Simulation summary

Compound & Space group & Theory & Result \\
\hline
GaAlBP3 & C2221 & r²SCAN & mass density 3.250 g/cm^3; mean nearest-neighbour (NN) spacing 2.128 Å; unit-cell parameter a 5.205 Å; b-axis length 15.37 Å; lattice constant c 5.122 Å; mean radius of the first coordination shell around the phosphorus site 2.022 Å \\
Nb1 Ta1 Zr1 & No. 107 & PBEsol & second-order elastic constant C$_{13}$ 102.1 GPa; second-order elastic constant C$_{33}$ 207.5 GPa; second-order elastic constant C$_{44}$ 33.52 GPa; unscreened plasma energy averaged over polarisation directions 5.615 eV; basal-plane Drude plasma energy ħω_p 6.101 eV; Drude plasma energy ħω_p along the c axis 4.487 eV \\
SnSiGe2 & P3m1 & r²SCAN & unit-cell parameter a 4.127 Å; lattice constant c 20.28 Å; mass density 4.865 g/cm^3; mean nearest-neighbour (NN) spacing 2.473 Å \\
B6 Ga2 N5 P3 & No. 156 & r²SCAN & m$_h$* (harmonic average over directions) 0.370 m_e \\